Computed values

We ran PET-OMAD-S (machine-learned potential) on tetragonal GeIn2Te4 (I-4m2, no. 119) and found that its volume is 29.5 Å³ per atom. When SiP2O6F2 (P-3) (-0.75% biaxial strain in the (0001) plane) is calculated with HSE06+BSE, the binding energy of the lowest direct exciton is 1.402 eV and the refractive index at 589 nm with excitons is 1.606. When Ta8Nb3 (C2/m) (-2% biaxial strain in the (001) plane) is calculated with PBEsol, the volume is 17.3 Å³ per atom. When orthorhombic PbO (uniaxially strained by +1% along [010]) is calculated with optB88-vdW, the calculated band gap is 1.87 eV. In the lab, unstrained PbO (massicot, Pbcm) shows a band gap of 2.8 eV. We ran HSE06 on orthorhombic ordered Ba0.5Ca0.5Cd2As2 (Cmmm, no. 65) and found that its calculated band gap is 0.15 eV. We ran r2SCAN on triclinic NaCuI6 (P-1, no. 2) (using the NaAuI6 cell parameters) and found that its shear modulus (Hill average) is 3.28 GPa, its Young's modulus (Hill average) is 8.16 GPa, its Poisson's ratio (Hill average) is 0.245, its longitudinal speed of sound in a polycrystal is 1.577 km/s and its transverse speed of sound in a polycrystal is 0.917 km/s. When orthorhombic CdSn2Se2Te (Fmm2, no. 42) (using the GeSn2Se2Te cell parameters) is calculated with HSE06, the calculated band gap is 0.00 eV. We ran HSE06 on Al5P4As (R-3m) and found that its volume is 16.4 Å³ per atom. We ran PET-MAD-S 1.6 (machine-learned potential) on orthorhombic CsKP3 (Fmmm, no. 69) and found that its volume is 32.6 Å³ per atom. When tetragonal ZrPd2In (P4/mmm, no. 123) is calculated with HSE12s, the calculated band gap is 0.00 eV. Experimentally, ZrPd2In (Heusler, Fm-3m) has a band gap of 0 eV (a metal, no gap). When orthorhombic AlBN2 (Pmm2, no. 25) (at 8 gigapascals) is calculated with HSE06, the calculated smallest direct gap is 4.083 eV. We ran SevenNet-l3i5 (machine-learned potential) on rhombohedral Al7As3P4 (R3m, no. 160) and found that its lowest optical phonon at the zone centre (negative if imaginary) is 44.55 cm⁻¹. When tetragonal Nb8Cr (I4/mmm, no. 139) is calculated with r2SCAN, the volume is 17.3 Å³ per atom. We ran PBEsol on tetragonal ordered WFe3Si0.5Ge1.5 (I4mm, no. 107) (under biaxial strain of +1.2% in the (001) plane) and found that its density of states within about 0.4 eV of the Fermi level is 0.666 states/eV per atom, its energy relative to the unstrained cell is 4.334 meV/atom and its mean in-plane stress, positive in tension is 4.909 GPa. When rhombohedral NaCl3 (R-3m, no. 166) (under uniaxial strain of +1% in the [1-100] direction, other dimensions fixed) is calculated with vdW-DF-cx (remark: doubtful), the hole mass (harmonic mean over directions) is 2.542 m_e. When cubic ordered Cs3Ta0.5Nb0.5S4 (P-43m, no. 215) is calculated with PBEsol, the mean electron mass is 0.86 electron masses. When trigonal MoF6 (P-31m, no. 162) (at 1 gigapascals) is calculated with rev-vdW-DF2, the calculated band gap is 3.97 eV. We ran SOGGA on orthorhombic ordered Mg0.5Cd0.5Se (Amm2, no. 38) and found that its volume is 27.8 Å³ per atom. When tetragonal PtPd3Fe4 (I4/mmm, no. 139) (FM spin arrangement) is calculated with LDA, the density of states within about 0.4 eV of the Fermi level is 0.838 states/eV per atom, the spin polarisation near the Fermi level is -41.78 % and the largest spin moment on one atom is 2.810 μB. We ran LDA on Mo4Te7Se (Cm) (remark: doubtful) and found that its mean electron mass is 0.68 electron masses. We ran PET-OMAD-S (machine-learned potential) on orthorhombic AuLiS (Cmcm, no. 63) and found that its bulk modulus is 28 GPa. We ran r2SCAN on Ag12AuSb3 (Fmm2) and found that its energy of formation is 0.02 eV per atom. We ran r2SCAN on orthorhombic Lu4CO3 (Cmmm, no. 65) ((001) biaxial strain, ε∥ = -4.5%, ε⊥ = 0) and found that its density of states within about 0.2 eV of the Fermi level is 0.222 states/eV per atom and its mean in-plane stress, positive in tension is -22.94 GPa. We ran HSE06 on monoclinic NaHgTe (C2/m, no. 12) (remark: doubtful: it relaxed to a cell whose proportions differ from the given one's by over 8%) and found that its volume is 35.6 Å³ per atom. We ran r2SCAN on hexagonal CsLuTe2 (P6_3/mmc, no. 194) and found that its mean electron mass is 0.44 electron masses. When monoclinic C10H2I2O2S2 (P2_1/c, no. 14) (at 6 gigapascals) is calculated with r2SCAN+D4, the calculated band gap is 0.47 eV. When orthorhombic ordered YFe4Si0.5Ge0.5 (Immm, no. 71) is calculated with PET-OMat-S (machine-learned potential), the bulk modulus is 108 GPa. We ran PET-OMat-S (machine-learned potential) on orthorhombic Ta7In (Cmmm, no. 65) (at 3 gigapascals) and found that its volume is 18.4 Å³ per atom. We ran PBEsol on UNi2B2C (I4/mmm) and found that its energy of formation is -0.40 eV per atom. When trigonal HfW4Si3C8 (P3m1, no. 156) ((0001) biaxial strain, ε∥ = +3%, ε⊥ = 0) is calculated with SevenNet-0 (machine-learned potential), the energy relative to the unstrained cell is 26.96 meV/atom and the mean in-plane stress, positive in tension is 10.94 GPa. We ran PBEsol on monoclinic Sr2ZrIrO6 (C2/m, no. 12) and found that its density of states within about 0.2 eV of the Fermi level is 0.498 states/eV per atom, its shear modulus (Hill average) is 50.24 GPa, its Young's modulus (Hill average) is 137.8 GPa, its largest spin moment on one atom is 0.321 μB, its Poisson's ratio (Hill average) is 0.372 and its longitudinal speed of sound in a polycrystal is 5.863 km/s. When Zr2InN MAX phase (under uniaxial strain of +1% in the [0001] direction, other dimensions fixed) is calculated with LDA, the density of states within about 0.2 eV of the Fermi level is 0.410 states/eV per atom.